According to Boltzmann equation in r2SCAN+U, CaCu2O4 (Pbcm) (temperature: 300, grain: 50) has a r2SCAN+U BTE lattice thermal conductivity κ_lat at 300 K, averaged over x, y and z of 9.18 W/(m K), a r2SCAN+U BTE phonon thermal conductivity κ_ph in the direction of poorest heat conduction at 300 K of 6.42 W/(m K), a ratio of κ_ph along the most conductive direction to that along the least conductive (300 K, Boltzmann equation, r²SCAN+U) of 2.08, a mean relative phonon linewidth at 300 K (BTE, r2SCAN+U) of 1.11 %, a relative contribution of phonon coherences to the lattice thermal conductivity at 300 K (BTE, r2SCAN+U) of 4.81 % and a κ_l,avg at T = 300 K and grain size d = 50 nm from r²SCAN+U of 5.2 W/(m K).